{"compound": "initially unpassivated GaN(101̄0) with hydrogen adsorbed to an areal density of 18.3 atoms/nm²", "system": "in-plane supercell area: 0.99 nm2", "method": "r2SCAN+rVV10", "remark": "a rebuilt layer, which a real surface needn't reach", "surface-modification-induced change in vacuum level relative to the electrostatic potential at the slab center [eV]": 0.59}
{"compound": "Si-O bond-breaking step for hydridosilsesquioxane (cluster model SiH(OSiH₃)₂-OSiH₃) reacting with HF₂⁻ in water", "system": "3 extra explicit H2O, [etchant] = 1 M, second alternative to the lowest path found, associative", "method": "r2SCAN-D4/SMD//B3LYP-D4", "remark": "this method missed its lab check; rough, as a constrained structure stands in for a saddle", "Gibbs free energy barrier at 25 °C (largest rise from the reactants or any preceding minimum) [kJ/mol]": 53.7}
{"compound": "adsorbate-free monoclinic ZrO₂(001)", "system": "etch step *ZrBr2 + HBr(g) → *ZrBr2-Br + H (on 1 O), where Br is shared with Zr (HBr splitting its H-Br bond; once the site has reacted with 2 HBr), lateral cell size: 1.07 nm²", "method": "r2SCAN+rVV10", "remark": "other bonds change too; the product isn't quite the equation's; the surface is metastable, as it has a lower form", "ZPE correction to the reaction energy (separated reactants → product) [eV]": 0.15}
{"compound": "In-Zn-O in the amorphous phase (In:Zn at. ratio 1:5)", "system": "O atom (bonded to 3 In and 1 Zn at 1.96 to 2.44 Å), undefected host, quenched structure no. 5", "method": "LAK on r2SCAN geometries", "remark": "such values missed their lab check; a learned potential made the glass", "¹⁷O quadrupole coupling constant (C_Q) [MHz]": 2.50}
{"compound": "hexagonal SiC", "space_group": "No. 186", "system": "6H polytype, [21̄1̄0] uniaxial tension, all other stress components zero", "method": "r²SCAN", "length of the most stretched Si–C bond at 27.5% tensile strain [Å]": 2.180, "length of the most stretched Si–C bond at 30% tensile strain [Å]": 2.208, "length of the most stretched Si–C bond at 32.5% tensile strain [Å]": 2.234, "length of the most stretched Si–C bond at 35% tensile strain [Å]": 2.261, "length of the most stretched Si–C bond at 37.5% tensile strain [Å]": 2.290}
{"compound": "OH-terminated amorphous SiO₂ (4.1 OH nm⁻²)", "system": "etch step (*O)2SiF2 + SF4(g) → (*O)SiF3 + *OSF3 (SF4 breaking the Si-O back bond; once the site has reacted with 1 HF), cleavage of the 1.61 Å bond of the Si initially coordinated by F at 1.57 and 1.58 Å and O at 1.59 and 1.61 Å, cell area 1.45 nm²", "method": "rev-vdW-DF2//r2SCAN+rVV10", "remark": "r2SCAN+rVV10 missed its lab check on barriers; a higher saddle may lie on the way; a lower path may exist; one patch of a glass that a learned potential made; one site of one small amorphous model; the surface is metastable, as it has a lower form", "activation barrier relative to the adsorbed reactants [eV]": 0.64, "relative TS energy (separated reactants = 0) [eV]": 0.07, "Ea (reverse) [eV]": 0.39}
{"compound": "Al(CH₃CH(CH₃)O)(CH₃)₂ + HI → Al(CH₃CH(CH₃)O)(CH₃)I + CH₄ (gas phase)", "method": "PBE0-D3(BJ)//ωB97X-D3(BJ)", "molar reaction enthalpy ΔrH at T = 298 K [kJ/mol]": -159.1}
{"compound": "a-In–Ga–Zn–O with cation ratio In:Ga:Zn = 1:2:1", "system": "Ga atom (neighbours O at 1.89, 1.95, 1.99 and 2.00 Å; H at 1.61 Å; nearest metal Zn at 3.04 Å; 1.61 Å from the defect) at interstitial H (charge -1; as H on metal; nearest metals Ga at 1.6 Å, Ga at 2.7 Å, Zn at 2.7 Å, Zn at 3.0 Å and Zn at 3.3 Å)", "method": "r²SCAN", "remark": "such values missed their lab check; a learned potential made the glass; usually not the lowest form at this charge", "quadrupole interaction constant C_Q of the ⁷¹Ga nucleus [MHz]": -21.9, "EFG tensor asymmetry": 0.33}
{"compound": "gaseous Pt(CO)2(NMe3)", "system": "name: dicarbonyl(trimethylamine)platinum", "method": "binary-encounter-Bethe (BEB) theory on Hartree-Fock orbitals with an ωB97M-V threshold", "remark": "not checked against measurements", "total ionisation cross section σ_ion for 8 eV electrons [Å²]": 0.000990, "total ionisation cross section σ_ion for 10 eV electrons [Å²]": 0.433, "total ionisation cross section σ_ion for 12 eV electrons [Å²]": 1.34, "total ionisation cross section σ_ion for 15 eV electrons [Å²]": 2.96, "total ionisation cross section σ_ion for 20 eV electrons [Å²]": 6.85, "total ionisation cross section σ_ion for 30 eV electrons [Å²]": 13.6}
{"compound": "single C atom on a freestanding 1H-MoS₂ monolayer with one S vacancy in the top surface", "system": "where it lands from above", "method": "r2SCAN+rVV10", "guest height above the sheet's central plane [Å]": 0.82, "atoms-in-molecules (Bader) charge of the carbon atom [e]": -0.85, "local magnetic moment of C (PAW sphere) [μ_B]": 0.00, "minimum C(guest)–Mo(sheet) distance [Å]": 2.02, "maximum displacement magnitude u_max among sheet atoms [Å]": 0.06, "net spin moment [μ_B]": 0.00}
{"compound": "aqueous [Ta(C₆H₆NO₆)(OH)₂(H₂O)] complex", "system": "pentagonal bipyramidal, singlet, ligand bound by 1 amine N and 3 carboxyl O; ligand, in any protonation state: nitrilotriacetate", "method": "B3LYP-D4/C-PCM with no outer waters", "highest harmonic vibrational frequency [cm-1]": 3819}
{"compound": "Hf₀.₅Zr₀.₅O₂ with the monoclinic P21/c structure, Ba acceptors on 3.12% of the cation sublattice, O-site vacancies (1.56%) providing charge compensation", "system": "lattice-matched to the polar phase's (111) plane under -1% biaxial strain, own minimum-energy orientation, cation disorder from a single Zr₁₆Hf₁₅BaO₆₃ SQS", "method": "HSE06 on r2SCAN+rVV10 geometries", "remark": "not checked against measurements; the monoclinic phase is strongly distorted", "energy above the polar Pca2_1 film [meV per formula unit]": 10.4}
{"compound": "Hf diffusion along the Σ5 (310)[001] symmetric tilt grain boundary in fcc Cu", "method": "PBEsol", "remark": "the same calculation in r2SCAN missed its lab check", "activation energy for migration of the Hf–vacancy pair on Cu sites along [001] [eV]": 1.63, "activation energy for migration of the Hf–vacancy pair on Cu sites along [13̄0] [eV]": 1.68}
{"compound": "the gas-phase dissociation TeMe(OtBu) → Te(OtBu) + CH3", "method": "ωB97M-V//ωB97X-D3(BJ)", "remark": "not checked against measurements", "0 K bond dissociation energy [eV]": 2.23}
{"compound": "wet-etch step in which aqueous F⁻ breaks the Si-Ge bond of the SiGe cluster model Si(GeH₃)(OH)₂-GeH₃", "system": "no further explicit waters, etchant at 1 mol/L, associative path", "method": "PBE0-D3(BJ)/SMD//B3LYP-D4", "remark": "this method missed its lab check; with so few waters the separated reactants lie too high, so the etchant seems too reactive", "G(reactant complex) − G(separated reactants) at 25 °C [kJ/mol]": -44.0, "free energy of the Si–F bond-forming transition state TS1 relative to the isolated reactants at 25 °C [kJ/mol]": -16.2, "Gibbs free energy of the first intermediate (adduct) relative to the separated reactants at 25 °C [kJ/mol]": -53.2, "Gibbs free energy of the second intermediate (bond cleaved, new group on the central atom) relative to the separated reactants at 25 °C [kJ/mol]": -67.6, "G(TS3, H transfer) − G(isolated reactants) at 25 °C [kJ/mol]": -56.8, "Gibbs free energy change from the separated reactants to the product complex at 25 °C [kJ/mol]": -111.7}
{"compound": "glassy GeSe₂", "system": "reaction Ge-Se + H2O → Ge-OH + H-Se of one molecule with one Ge-Se bond, site selected as typical, Ge–Se distance 2.39 Å, first shell of 4 Se for the attacked Ge and 2 Ge for the leaving Se, Ge–Se–Ge = 78°", "method": "PBE0-D3(BJ) on r2SCAN+rVV10 geometries", "remark": "barely checked against measurements; a learned potential made the glass; probably about 0.2 eV too low, to judge by coupled cluster on molecules; the highest of 2 saddles", "saddle-point energy (isolated molecule + pristine glass taken as zero) [eV]": 1.19, "activation energy relative to the molecule's lowest-energy state next to the bond [eV]": 1.57}
{"compound": "c-In₂O₃", "system": "complex of Sn at the In position and C at the O position, charge 0, spin 1/2, on the In site with 6 O at a mean 2.18 Å, about C1 symmetry, nucleus: Sn with 5 O at 2.09 to 2.16 Å and 1 C at 2.12 Å, part of the defect, 2.12 Å from the atom with the most spin", "method": "DD-PBE0 on HSE06 geometries", "local spin population from Voronoi analysis [electrons]": -0.001}
{"compound": "hydroxylated m-HfO₂(001) (7.6 bridging OH nm⁻²)", "system": "recoil ejection of H from the surface, 6.641 eV primary knock-on atom H in the topmost position, 1 H–O bond to the slab, directed along the normal toward vacuum, 1.06 nm² cell, 0 K, one simulation", "method": "r2SCAN molecular dynamics", "maximum force opposing ejection of the H atom [eV/Å]": 5.32, "H height change z − z0 at the peak restoring force [Å]": 0.71, "angle between the flight direction and the surface normal as the H comes clear [°]": 56, "kinetic energy of H parallel to the surface at the moment of escape [eV]": 0.84, "kinetic energy Ek of the slab as the hydrogen atom comes free of the surface [eV]": 0.08, "Δr_max of the slab atoms as the ejected H comes clear [Å]": 0.18}
{"compound": "bare Pt(111)", "system": "band of the symmetric Mo-Cl stretch of Cl bonded to Mo (one mode per cell) at the reacting site after the step MoO2Cl2 → MoOCl2* + O*, 1.1 nm² cell", "method": "PBEsol", "remark": "not checked against measurements; the product may have lower forms", "out-of-plane IR intensity per cell [km/mol]": 15}
{"compound": "atomic O on the Pd(111) surface", "system": "the most weakly bound atom of an adsorbed layer of 10.1 O atoms/nm² (6 per cell), with the others left on the surface, most stable site", "method": "rev-vdW-DF2", "maximum host-atom displacement induced by all O atoms in the cell [Å]": 0.08, "host-lattice strain energy per cell due to all O atoms [eV]": 0.17}
{"compound": "bare wurtzite ZnO(10-10)", "system": "C atom (in C5HF6O2; bonded to O and 2 C; one of 2 alike) of reacted hexafluoroacetylacetone (enol) (split into C5HF6O2 (on Zn) and H (on O)), coverage 0.75 per nm²", "method": "HSE06 ΔSCF on r2SCAN+rVV10 geometries", "remark": "not checked against measurements; other products may be lower; less sure, as electrons probably drifted into a level that the hole pulls down", "core-level C 1s binding-energy shift (relative to C bonded to O and 2 C in gaseous Hhfac, a mean over 2 such atoms) [eV]": -1.82}
{"compound": "reaction 1/2 [RhCl(PF3)2]2(g) → Rh(s) + 2 PF3(g) + 1/2 Cl2(g)", "method": "optB88-vdW//rev-vdW-DF2", "remark": "this method missed its lab check, putting depositions too far uphill", "ΔG at 300 °C with each gas at 1 bar [eV]": -0.02}
{"compound": "β-Ga₂O₃", "space_group": "No. 12", "system": "K at the Ga position, charge +1, spin 3/2, on the Ga site with 4 O at a mean 1.84 Å, about C1 symmetry, nucleus: O with 2 Ga at 1.86 to 1.88 Å and 1 K at 2.31 Å, 3.84 Å from the atom with the most spin", "method": "HSE06", "remark": "a lower, rearranged state exists", "oxygen-17 hyperfine interaction tensor eigenvalue closest to zero [MHz]": 16.2, "intermediate-magnitude principal value of the ¹⁷O hyperfine tensor [MHz]": 16.7, "¹⁷O HFC principal value Aii (greatest in magnitude) [MHz]": -92.2, "core-polarisation term of the isotropic ¹⁷O HFCC [MHz]": 30.7}
{"compound": "wet-etch step in which aqueous F⁻ breaks the Mo-O bond of the MoO₃ cluster model MoO₂(OH)-OMoO₂OH", "system": "plus 4 explicit H2O, etchant conc. 1 M, route beginning with attachment of the incoming group to the metal", "method": "ωB97M-V/SMD//B3LYP-D4", "remark": "this method missed its lab check; includes the metal's uptake of water; the metal may hold too few waters; forms with a further bridge, which can be much lower, were left out", "electronic energy of the pre-reaction complex with respect to the separated reactants [kJ/mol]": -112.6, "ΔEel(separated reactants → TS1, Mo–F formation + H transfer) [kJ/mol]": -90.3, "electronic energy of the intermediate (bond intact, new non-water ligand on the metal) relative to separated reactants [kJ/mol]": -139.6, "relative electronic energy of transition state 2 (Mo-O scission and H transfer, separated reactants as zero) [kJ/mol]": -83.1, "Eel(product complex) − Eel(separated reactants) [kJ/mol]": -108.0}